Calculated properties

Compound & Case & Method & Remark & Average absolute nuclear quadrupole coupling constant C_Q of ⁶⁷Zn across all sites [MHz] & Mean zinc-67 quadrupolar coupling magnitude C_Q for the 17 atoms with 4 oxygen nearest neighbours [MHz] & Mean zinc-67 quadrupolar coupling magnitude C_Q for the 6 atoms with 5 oxygen nearest neighbours [MHz] \\
\hline
amorphous InGaZnO4 & 24 Zn atoms, defect-free, quenched sample 1 & r²SCAN with semicore states & such values missed their lab check; a learned potential made the glass & 23.1 & 22.6 & 19.3 \\